First-principles data

Crystal, Symmetry, Case, Functional, VBM depth below vacuum [eV], experimental value
Sn3ZrSe8, No. 164, "atomically thin sheet, 2 layers", PBE+D3(BJ), 5.97, -
GaAl2In3P3As3, No. 8, "(010) surface plane, 6.1 Å film", DFT-PBEsol, 5.22, -
cotunnite-type CaH2, Pnma, "(010) surface, 8.8 Å film", HSE06@PBE, 5.09, -
Ga2InScO6, No. 164, "(10-10) surface plane, 5.7 Å film", DFT-PBE, 6.60, -
CuKS2, No. 63, "(100) surface plane, 13.5 Å film", PBEsol+D3(BJ), 4.55, -
AuTeI, No. 14, "(001) surface plane, 10.7 Å film", DFT-PBE, 5.67, -
wurtzite InP, No. 186, "(11-20) surface plane, 14.7 Å film", HSE06@PBE, 5.61, InP (F-43m): ionisation energy 5.7 eV (photoemission threshold)
SnGeSeS, -, atomically thin sheet, DFT-PBEsol, 4.82, -
YPO4, -, "(100)-oriented slab, about 10 Å thick, with S for the outermost O", DFT (r2SCAN), 5.73, -
SiGe, No. 194, "(0001) surface plane, 6.4 Å film, hydrogen-capped", HSE06@PBE, 5.11, -
diamond cubic Si, No. 227, "(001) surface plane, 21.7 Å film, hydrogen-capped", DFT-PBEsol, 4.76, -
AlGaN2, -, "(11-20)-oriented slab, about 8 Å thick, with In for the outermost Ga", RPBE, 5.05, -
4H-Ge, No. 194, "(10-10) surface plane, 13.9 Å film, hydrogen-capped", DFT (r2SCAN), 4.39, -
rhombohedral Al4C3, -, "(11-20) surface plane, 8.4 Å film", PBE+D3(BJ), 4.65, -
MgSiO3, No. 12, "(100) surface plane, 20.7 Å film", DFT-PBEsol, 6.56, -
ScAlN2, P4/mmm, "(110) surface, 12.8 Å film", DFT-PBE, 3.53, -